Calculated properties

Q: What does scalar-relativistic CCSD(T) give for the B–Sb pair (neutral atoms, isolated) (lowest electronic state found, relative to the separate atoms) (remark: not checked against measurements)?
A: The interaction potential at an internuclear distance of 0.125 Å is 11576.4 eV, the interaction potential at an internuclear distance of 0.15 Å is 8440.9 eV, the interaction potential at an internuclear distance of 0.2 Å is 4967.4 eV, the interaction potential at an internuclear distance of 0.25 Å is 3119.2 eV, the interaction potential at an internuclear distance of 0.3 Å is 2051.0 eV and the interaction potential at an internuclear distance of 0.35 Å is 1413.4 eV.

Q: What does scalar-relativistic PBE0 give for the Cd–La pair (neutral atoms, isolated) (lowest electronic state found, relative to the separate atoms) (remark: not checked against measurements)?
A: The interaction potential at an internuclear distance of 2.4 Å is 1.231 eV, the interaction potential at an internuclear distance of 2.6 Å is 0.269 eV, the interaction potential at an internuclear distance of 2.8 Å is -0.182 eV and the interaction potential at an internuclear distance of 3 Å is -0.356 eV.

Q: What does scalar-relativistic PBE0 give for the Ge–Tl pair (neutral atoms, isolated) (lowest electronic state found, relative to the separate atoms) (remark: not checked against measurements; lacks spin-orbit coupling, which matters here)?
A: The interaction potential at an internuclear distance of 1.8 Å is 5.061 eV, the interaction potential at an internuclear distance of 2 Å is 1.175 eV, the interaction potential at an internuclear distance of 2.2 Å is -0.905 eV and the interaction potential at an internuclear distance of 2.4 Å is -1.803 eV.

Q: What does scalar-relativistic ωB97M-V give for the Ne–Mn pair (neutral atoms, isolated) (lowest electronic state found, relative to the separate atoms) (remark: not checked against measurements)?
A: The interaction potential at an internuclear distance of 0.9 Å is 72.01 eV, the interaction potential at an internuclear distance of 1 Å is 46.93 eV, the interaction potential at an internuclear distance of 1.1 Å is 30.18 eV, the interaction potential at an internuclear distance of 1.2 Å is 19.54 eV, the interaction potential at an internuclear distance of 1.3 Å is 12.95 eV and the interaction potential at an internuclear distance of 1.4 Å is 8.316 eV.

Q: What does scalar-relativistic r²SCAN give for the Fe–Ga pair (neutral atoms, isolated) (lowest electronic state found, relative to the separate atoms) (remark: not checked against measurements)?
A: The interaction potential at an internuclear distance of 0.25 Å is 8514.9 eV, the interaction potential at an internuclear distance of 0.3 Å is 5524.7 eV, the interaction potential at an internuclear distance of 0.35 Å is 3795.0 eV, the interaction potential at an internuclear distance of 0.4 Å is 2590.5 eV, the interaction potential at an internuclear distance of 0.45 Å is 1779.0 eV and the interaction potential at an internuclear distance of 0.5 Å is 1254.9 eV.

Task: estimate the scalar-relativistic Hartree-Fock result for an isolated pair of neutral Te and Cs atoms (lowest electronic state found, relative to the separate atoms) (remark: not checked against measurements).
Answer: interaction potential at an internuclear distance of 0.8 Å 821.9 eV, interaction potential at an internuclear distance of 0.9 Å 530.2 eV, interaction potential at an internuclear distance of 1 Å 347.9 eV, interaction potential at an internuclear distance of 1.1 Å 235.0 eV, interaction potential at an internuclear distance of 1.2 Å 163.2 eV and interaction potential at an internuclear distance of 1.3 Å 115.7 eV

Task: estimate the scalar-relativistic Hartree-Fock result for the Li–Re pair (neutral atoms, isolated) (lowest electronic state found, relative to the separate atoms) (remark: not checked against measurements; lacks spin-orbit coupling, which matters here).
Answer: interaction potential at an internuclear distance of 2.2 Å 1.154 eV

Q: What does scalar-relativistic MP2 give for the Ca–As pair (neutral atoms, isolated) (lowest electronic state found, relative to the separate atoms) (remark: not checked against measurements)?
A: The interaction potential at an internuclear distance of 0.2 Å is 12014.8 eV, the interaction potential at an internuclear distance of 0.25 Å is 7322.8 eV, the interaction potential at an internuclear distance of 0.3 Å is 4751.0 eV, the interaction potential at an internuclear distance of 0.35 Å is 3262.8 eV, the interaction potential at an internuclear distance of 0.4 Å is 2345.9 eV and the interaction potential at an internuclear distance of 0.45 Å is 1695.1 eV.